DFT results

NbTaHf$_2$C$_4$ in C2/m, ε$_{biax}$ = -3% in the (001) plane by MACE-MPA-0 (machine-learned potential) → strain energy per atom 50.20 meV per atom, mean in-plane normal stress in the tension-positive convention -23.77 GPa
ZrTa5C6 in P2/m, -3% biaxial strain in the (001) plane, other dimensions held by PET-OMAD-S (machine-learned potential) → strain energy per atom 43.96 meV per atom, mean in-plane normal stress in the tension-positive convention -22.23 GPa